ZrTi$_4$Ru (space group C2/m) by r²SCAN -> unscreened free-carrier plasma energy ħω_p 2.90 eV, smallest principal value of unscreened ħω_p 2.51 eV, lowest plasmon energy ħω_pl 9.50 eV, solar-weighted absorptance of an optically thick sample 41 %, VLT (10 nm film) 16 %, energy width ΔE of the hyperbolic window 0.00 eV
Sr$_2$AgGe (space group P2$_1$/m) by r²SCAN -> imaginary part of the dielectric constant due to interband transitions at 3 eV 9.2, imaginary part of the dielectric constant due to interband transitions at 5 eV 4.7
Na$_2$CoPt$_2$O$_6$ (space group C2/m) by r2SCAN+U -> local magnetic moment on Co 2.59 μB
olivine-type Mg$_2$SiSe$_4$ by r2SCAN + SOC -> spin splitting ΔE$_{VB}$ 0.00 meV, valence-band linear Rashba/Dresselhaus spin-splitting coefficient 0.00 eV Å, SOC-induced conduction-band spin splitting 0.00 meV, coefficient α of the linear-in-k spin splitting in the conduction band 0.00 eV Å
LaSAt (space group R$\bar{3}$m) by r2SCAN+rVV10 -> abs(C$_Q$) for S 1.21 MHz, frequency of the uppermost S NQR line 0.607 MHz, electric field gradient V$_{zz}$ at At 3.16 ×10²¹ V/m², asymmetry parameter of the electric field gradient at At 0.00
VW$_6$Mo (space group P4/mmm) by r²SCAN -> imaginary part of the dielectric constant due to interband transitions at 3 eV 21, imaginary part of the dielectric constant due to interband transitions at 5 eV 24
LaCu$_4$Au (space group F$\bar{4}$3m) by r²SCAN -> wavelength of the dip in reflectivity 450 nm, reflectance at the dip minimum 52 %
Sc$_4$AgAu$_3$ (space group R$\bar{3}$m) by r²SCAN -> elastic constant C$_{11}$ 170 GPa, elastic constant C$_{12}$ 84.1 GPa, elastic constant C$_{13}$ 73.3 GPa, elastic constant C$_{33}$ 173 GPa, elastic constant C$_{44}$ 34.7 GPa, elastic constant C$_{14}$ -9.9 GPa
KBiCd$_2$F$_8$ (space group Pmmm) by r²SCAN -> electron effective mass 0.88 m_e
KNbOCl4 (space group C2) by r2SCAN+rVV10 -> intralayer electron effective mass 1.8 m_e, electron effective mass m$_n$* (density of states) 4.1 m_e, effective density of states in the conduction band at 300 K 2.1e+20 per cm³, E$_{CB2}$ − E$_{CB1}$ 0.55 eV, m$_h$* 4.4 m_e, in-plane hole mass 4.0 m_e
CsLuCoSe$_3$ (space group Cmcm) by r2SCAN+rVV10 -> E_above_hull 0.0 meV/atom, atomization energy per atom 4.51 eV/atom, calculated density 5.91 g/cm^3
AuSbTe (space group P3m1) by r2SCAN+rVV10 -> average QTAIM atomic volume of Au 23.3 Å3, average QTAIM atomic volume of Sb 24.1 Å3, average QTAIM atomic volume of Te 28.4 Å3
BaAg$_6$Ga$_2$ (space group P4/mmm) by r²SCAN -> computed band-gap energy 0.00 eV
AmBrF (space group P4/nmm) by HSE -> computed band-gap energy 2.46 eV
Ca3SbP (space group Cm) by r2SCAN+rVV10 -> volume per atom 31.0 Å^3/atom
C12H7LaN2O7 (space group Cc) by r2SCAN+rVV10 -> b-axis hole effective mass 5.5 m_e, m$_h$ at 3° to [001] 14 m_e
Ba$_5$In$_2$P$_6$ (space group Pbam) by r2SCAN+rVV10 -> band gap pressure coefficient 16.2 meV/GPa, computed volumetric deformation potential of the energy gap -0.73 eV, computed volume deformation potential of the minimum direct band gap -0.72 eV, inverse volume compressibility 45.0 GPa
ScRuSn (space group Cmcm), 119Sn Mössbauer spectroscopy by r²SCAN -> Sn Mössbauer shift δ (w.r.t. CaSnO$_3$ or SnO$_2$) 1.69 mm/s, quadrupole splitting (QS) at the Sn site 0.65 mm/s, electric field gradient V$_{zz}$ at Sn -7.73 ×10²¹ V/m², asymmetry parameter of the electric field gradient at Sn 0.32
La$_4$Ir$_2$Ag (space group R$\bar{3}$m) by r2SCAN+rVV10 -> wavelength of the dip in reflectivity 430 nm, reflectance at the dip minimum 36 %
Rb$_6$Si$_{10}$O$_{23}$ (space group P$\bar{6}$2m) by r²SCAN -> 4p orbital population per Rb atom (occupied states) 6.0, band center ε_4p − E$_{VBM}$ of occupied Rb states -9.10 eV, 3p orbital population per Si atom (occupied states) 0.9, band center ε_3p − E$_{VBM}$ of occupied Si states -5.11 eV, 2p orbital population per O atom (occupied states) 5.2, band center ε_2p − E$_{VBM}$ of occupied O states -3.10 eV
CsK$_4$CuSb$_2$ (space group R$\bar{3}$m) by HSE -> computed minimum direct band gap 1.96 eV, computed band gap including spin-orbit coupling 1.40 eV, computed minimum direct band gap with spin-orbit coupling 1.82 eV
YScZr$_2$P$_4$ (space group P2/m) by r²SCAN -> imaginary part of the dielectric constant due to interband transitions at 0.5 eV 8.9, imaginary part of the dielectric constant due to interband transitions at 0.75 eV 8.2, imaginary part of the dielectric constant due to interband transitions at 1 eV 6.2, imaginary part of the dielectric constant due to interband transitions at 1.25 eV 6.2, imaginary part of the dielectric constant due to interband transitions at 1.5 eV 6.5, imaginary part of the dielectric constant due to interband transitions at 2 eV 7.7
C$_{28}$H$_{38}$Cl$_2$Cu$_2$N$_2$P$_2$PtS$_2$ (space group P$\bar{1}$) by r2SCAN+rVV10 -> average QTAIM charge of N -1.33 e, average QTAIM charge of H 0.07 e, average QTAIM charge of Pt 0.21 e, average QTAIM charge of Cu 0.65 e, average QTAIM charge of C -0.15 e, average QTAIM charge of P 2.01 e
SrCaHf$_2$O$_6$ (space group Pmc2$_1$) by r²SCAN -> m$_e$* along a 0.66 m_e, conduction-band effective mass along c 0.95 m_e, electron effective mass along b 1.1 m_e